Crystal; System; Functional; Remark; Result
V_O near the SiO2/polar-face 4H-SiC interface (model 4); 3.3 Å into the amorphous SiO2 from interface 1, the Si face, (0001), of 4H-SiC against SiO2, total charge 0, reaction: Si-Si + a free H atom → Si• + H-Si, or a bridge of H; LC-ωPBE; "one path at one site in one model; may include a change elsewhere in the stack; not checked against measurements"; reverse activation energy 2.47 eV
α-cristobalite SiO2(101) surface with 4.9 single silanol groups/nm²; "reaction O-Zr(NEtMe)3* + N2H4 → O-Zr(NEtMe)2(NHNH2)* + HNEtMe (co-reactant's ligand exchange; following O-H* + Zr(NEtMe)4 → O-Zr(NEtMe)3* + HNEtMe; the grafted Zr is bonded to one O and one OH of the surface), simulation box cross-sectional area: 1.63 nm2"; r2SCAN+rVV10; "this method missed its lab check on barriers; a barrierless path may exist; a higher saddle may lie on the way; a lower path may exist; other bonds change too"; reverse energy barrier from the product state before desorption 1.14 eV
oxygen vacancy near the SiO2/GaN(1-100) interface; 0.7 Å into the amorphous SiO2 from interface 1, total charge 0, reaction: the O vacancy + H2 → 2 H on its cations; r2SCAN+rVV10; "one path at one site in one model; an end point may not be fully relaxed; more than one step, with one saddle converged; the path dips below its end; the end differs between HSE06 and r2SCAN; not checked against measurements"; reverse activation energy 0.69 eV
fluorinated bixbyite In2O3(111), with 3.4 F per nm²; ligand transfer F* + Ga(NMe2)3 → NMe2* + GaF(NMe2)2, which hands NMe2 to a top In atom (originally bonded to 3 O and 3 F), 1.78 nm² cell; HSE06-D3(BJ)//r2SCAN+rVV10; "r2SCAN+rVV10 missed its lab check on barriers; a higher saddle may lie on the way; its electronic state is in doubt"; transition-state energy relative to the adsorbed products 0.54 eV
β-Si3N4(0001) with a mixed termination of 6.0 NH and 6.0 Cl per nm²; "etch step (*N)2SiCl2 + HCl(g) → (*N)SiCl3 + *NH (HCl breaking the Si-N back bond; once the site has reacted with 1 HCl; the site also has a dative bond to *NH2), simulation box with 1.50 nm² in-plane area"; r2SCAN+rVV10; "this method missed its lab check on barriers; a barrierless path may exist; a higher saddle may lie on the way; includes the relief of any strain from the step before; other bonds change too; the saddle covers only a later part of the step; the saddle covers only part of the step"; reverse activation energy 3.44 eV
fluorinated anatase TiO2(001) slab, terminal F density 4.7 nm⁻²; etch step *TiF + *O + HF(g) + HF(g) → *TiF-F + *O-H + HF(g) (HF splitting its H-F bond over TiF and O, with a second HF as the proton's relay), periodic surface cell, 1.28 nm² in area; rev-vdW-DF2//r2SCAN+rVV10; "not checked against measurements; a higher saddle may lie on the way; the saddle covers only a later part of the step; the saddle covers only part of the step"; reverse activation energy from an intermediate 0.70 eV
oxygen vacancy near the GeO2/Ge(001) interface; 5.1 Å into the amorphous GeO2 from interface 2, total charge 0, reaction: Ge-Ge + a free H atom → Ge• + H-Ge, or a bridge of H; HSE06; "one path at one site in one model; not checked against measurements"; reverse activation energy 2.28 eV
oxygen vacancy near the Al2SiO5/GaN(0001) interface; 2.4 Å into the amorphous Al2SiO5 from interface 1, the Ga face, (0001), of GaN against Al2SiO5, total charge 0, reaction: Si-Si + H2 → Si-H + H-Si; HISS; "one path at one site in one model; not checked against measurements"; reverse activation energy 3.05 eV
GaN(0001), with three Cl for every four top Ga atoms; etch step *GaCl + HCl(g) → *GaCl-Cl + H (on 1 N), where Cl is shared with Ga and Ga (HCl splitting its H-Cl bond), at a site where one Ga atom starts bonded to N at 1.94, N at 1.95, N at 1.97, Cl at 2.17 Å, 1.05 nm² cell; r2SCAN+rVV10; "not checked against measurements; a higher saddle may lie on the way; a lower path may exist; the polar slab has an unscreened field; the saddle covers only a later part of the step; the saddle covers only part of the step"; reverse activation energy 1.05 eV
dimerized Si(100)-(2×1) with one terminal Si-F bond per dimer atom; etch step (*Si)2(*SiF)SiF + Cl2(g) → (*Si)2SiClF + *SiClF (Cl2 breaking the Si-Si dimer bond), simulation box with 1.18 nm² in-plane area; HSE06-D3(BJ)//r2SCAN+rVV10 with a ωB97M-V cluster correction; "r2SCAN+rVV10 missed its lab check on barriers; a lower path may exist; for an etchant aimed at that atom, though a free one may go elsewhere; the molecule's second half may instead land elsewhere or escape"; reverse activation energy 4.36 eV
bare wurtzite ZnO(10-10); reaction H2 → H* + H* (dissociative adsorption), simulation box cross-sectional area: 1.34 nm2; r2SCAN+rVV10; "this method missed its lab check on barriers; a product with both H on O may be much lower"; reverse activation energy 0.37 eV
a Ge dangling bond (backed by two Ge and one O) near the interface of SiO2 on Ge(001); 0.6 Å into the Ge from interface 1, total charge 0, reaction: Ge• + NH3 → Ge-NH2 + H; HSE06; "one path at one site in one model; the bonds that change differ from those named; the released atom ends up bonded, not free; not checked against measurements"; reverse activation energy 0.35 eV
(100) LiF surface; ligand transfer F* + SiCl4 → Cl* + SiFCl3, which hands Cl to a top Li atom (originally bonded to 5 F), periodic surface cell, 1.18 nm² in area; RPBE//r2SCAN+rVV10; "r2SCAN+rVV10 missed its lab check on barriers; a higher saddle may lie on the way; a lower path may exist; the saddle covers only a later part of the step; the saddle covers only part of the step"; transition-state energy relative to the adsorbed products 1.17 eV
V_O near the orthorhombic HfO2(100)/amorphous SiO2 interface; 5.8 Å into the orthorhombic HfO2 from interface 1, total charge 0, reaction: among the atoms of the O vacancy + H2, a step that breaks Hf-H and forms Hf-H and Hf-H; HSE06; "one path at one site in one model; a more direct path may be much lower; a doubtful saddle; no saddle lies above both ends; not checked against measurements"; reverse activation energy 0.84 eV
hydroxylated (1-102) surface of α-Al2O3, with terminal and bridging OH at 4.1 and 4.1 nm⁻² respectively; etch step *Al + *OH + HF(g) + H2O(g) → *Al-F + H2O(g) + H2O(g) (HF turning OH into H2O, with H2O as the proton's relay), simulation box with 1.22 nm² in-plane area; rev-vdW-DF2//r2SCAN+rVV10; "not checked against measurements; a higher saddle may lie on the way; the barrier may be largely the molecule's release from another site; the saddle covers only a later part of the step; the saddle covers only part of the step"; backward activation energy Ea,b (adsorbed products as reference) 2.20 eV
O vacancy near the amorphous Al2O3/β-Ga2O3(-201) interface; 0.7 Å into the amorphous Al2O3 from interface 2, total charge +2, reaction: H in the O vacancy + H on a nearby anion → the vacancy + H2; HSE06; "one path at one site in one model; not checked against measurements"; reverse activation energy 0.14 eV